Computed values

1. Ti diffusion along the coincident-site Cu(111)/Si3N4(0001) heterointerface (β-Si3N4), matched at 9:1 surface cells, rotated by 0°, Si3N4 strained by -0.3% and -0.3%: r2SCAN (remark: this method missed its lab check; an idealized interface) Em of the substitutional Ti–Cu vacancy pair along [-101] 1.41 eV, Em of the substitutional Ti–Cu vacancy pair along [1-21] 1.41 eV